Computed values

Within SCAN, Cu2SiSeTe2 [Cmc21] is found to have a m_e* of 0.42 m_0.